Calculated properties

Calculations on the reaction Si2H6* → 2 SiH3* on Ru(10-15) precovered with 2.4 Me-amd per nm² (1.69 nm² cell, Me-amd: N,N'-dimethylacetamidinate) with optB88-vdW//rev-vdW-DF2 (remark: the same calculation in rev-vdW-DF2 missed its lab check on clean surfaces' barriers; the barrier may be far too high, as the path may not begin at the reactant's lowest pose; any barrier to entering the layer is left out; only an estimate, as no saddle converged) yield a transition-state energy referenced to the vapor-phase reactant of -2.94 eV.